First-principles data

ceria (cerium(IV) oxide) (Fm-3m), copper incorporated on the cerium sublattice / DFT (r2SCAN) (remark: the spin is unsure; a lower state may be missing; this charge state isn't settled) / on-site magnetic moment of Cu in the -2 charge state, integrated over the PAW sphere 0.57 Bohr magnetons